First-principles data

An In atom (bonded to 5 O at 2.11 to 2.23 Å) in amorphous indium zinc oxide with an atomic In:Zn ratio of 5:1 (defect-free, quenched sample 6) was studied in LAK on r2SCAN geometries (remark: such values missed their lab check, which had only other elements; a learned potential made the glass), where its quadrupole coupling C_Q of ¹¹⁵In equals -153 MHz.
Within HSE06 ΔSCF on r2SCAN geometries, Sc(Al) in zinc-blende aluminum arsenide [F-43m] (charge 0, atom: As with 3 Al at 2.44 to 2.45 Å and 1 Sc at 2.60 Å, 2.6 Å from the defect) (remark: such values missed their lab check; one k-point can split like atoms by about 0.3 eV) is found to have a core-level As 3d binding-energy shift (relative to the perfect crystal) of -0.22 eV.
Within HSE06 on r2SCAN+rVV10 geometries, a freestanding (100)-oriented nonpolar Pbcn Hf0.5Zr0.5O2 thin film with a thickness of 6 cation layers (indexed on a 4.9 × 5.7 × 5.2 Å cell, Hf and Zr in alternate planes, with 2 H2O taken up on each face per 30 Å² cell) (remark: the same calculation in r2SCAN+rVV10 missed its lab check; the bare film is only metastable) is found to have an energy change from the bare film (per H2O taken up, negative if favorable) of -1.738 eV.
Within HISS, O_i in a-In-Ga-Zn-O (In:Ga:Zn = 1:2:1) (at a site where it rests at charge 0 as a peroxide ion, with O bonded to Ga at 1.93 Å, Zn at 1.99 Å, and O bonded to Ga at 1.84 Å) (remark: a learned potential made the glass; not checked against measurements, and a related check on crystals missed; one site in one model) is found to have a transition level below conduction band (0/-2) of 1.58 eV and a transition level above valence band (0/-2) of 2.24 eV.
Within r2SCAN+rVV10, an isolated Ni adatom on Ag(111) under 3% biaxial tensile strain is found to have a distance to the nearest Ag atom (at its lowest site) of 2.53 Å, a height above the clean surface's outermost atom (at its lowest site) of 1.82 Å, a Bader charge (at its lowest site) of 0.10 e, a magnitude of its Hirshfeld spin moment (at its lowest site) of 1.12 μB and an energy in the hcp hollow less that in the fcc hollow of 0.011 eV.
The (Nb(Zr)–V(O)) defect complex in monoclinic zirconia [P21/c] (charge -2, spin 1/2, on the O site with 4 Zr at a mean 2.21 Å, about C1 symmetry, nucleus: Zr with 6 O at 2.02 to 2.35 Å, 3.13 Å from the atom with the most spin) was studied in PBEsol on HSE06 geometries, where its net spin on the atom (in its Voronoi cell) equals -0.004 electrons.
Within LAK on r2SCAN geometries, an O atom (bonded to 1 In and 3 Zn at 1.99 to 2.12 Å) in amorphous indium zinc oxide with an atomic In:Zn ratio of 1:5 (defect-free, quenched sample 6) (remark: such values missed their lab check; a learned potential made the glass) is found to have a quadrupole coupling C_Q of ¹⁷O of -2.95 MHz.
Within DD-r2SCAN, substitutional vanadium on the zinc site in wurtzite zinc oxide (net spin 1 μB at charge +2 and 2 μB at charge +1) (remark: such values missed their lab check) is found to have a vertical emission energy if radiative (electron capture at charge +2) of 0.55 eV, a vertical photoionization energy (electron release from charge +1) of 2.93 eV, a vertical emission energy if radiative (hole capture at charge +1) of 0.42 eV and a vertical photoionization energy (hole release from charge +2) of 2.80 eV.